DFT results

PBEsol on HSE06 geometries run on baddeleyite-type HfO2, nearest-neighbor F_O–S_O pair, charge 0, spin 1/2, on the O site with 3 Hf at a mean 2.08 Å and the O site with 3 Hf at a mean 2.08 Å, about C1 symmetry, nucleus: Hf with 7 O at 2.04 to 2.27 Å, 5.61 Å from the atom with the most spin (remark: hardly checked against measurements for such a metal; this charge is never the stable one; the orbital term is left out, and may be large; the isotropic part lacks core polarization) finished: isotropic ¹⁷⁷Hf hyperfine coupling a = 12.3 MHz, axial ¹⁷⁷Hf hyperfine coupling b (A∥ = a + 2b) = -0.37 MHz